Calculated properties

[PET-OMat-S (machine-learned potential)] Zn6S2Se3Te (space group P3m1): volume = 23.4 Å³/atom
[HSE03] TiTa3V2N6 (space group R32): density of states within about 0.4 eV of the Fermi level = 0.273 states/eV per atom
[GFN1-xTB (tight binding)] SnGe (space group I212121): volume = 28.2 Å³/atom
[HSE06 hybrid DFT] SnSrS₂ (space group No. 123): elastic Debye temperature = 299.6 K
[HSE06 hybrid DFT] Al₆Ga₃ZrHf₂ (space group No. 69), +1.6% (001) biaxial strain: volume = 17.8 Å³/atom
[DFT (PBEsol)] Zn₂SrBaGe₂ (space group No. 164) (remark: doubtful): resistivity from phonons at 300 K (in the basal plane) = 54.61 μΩ cm, resistivity from phonons at 300 K (along c) = 290.9 μΩ cm, electron-phonon coupling constant λ = 0.264, electrons' mean free path at 300 K = 7.720 nm
[r2SCAN+SOC] NbTiGe2 (space group P2/m): volume = 16.4 Å³/atom
[B3LYP+SOC] Ga₂Ge₂O₇ (space group No. 12): theoretical band gap = 4.71 eV